compound  system  functional  remark  O K-edge absorption cross section at the 1st of 3 peaks [Mb]  peak absorption cross section at the oxygen K edge (2nd peak out of 3) [Mb]  O K-edge XAS peak height (absolute cross section, 3rd of 3 peaks) [Mb]
amorphous form of InGaZnO4  O atom (neighbours Ga at 1.85 Å (which has 4 O), Ga at 1.95 Å (5 O), Ga at 2.14 Å (6 O), In at 2.17 Å (6 O)), non-defective cell, melt-quench realization 5, spectrum broadened by 1 eV, photon energies calibrated using the experimental ZnO peak  LAK with a full core hole on r2SCAN geometries  not checked against measurements; a learned potential made the glass  1.17  0.98  0.72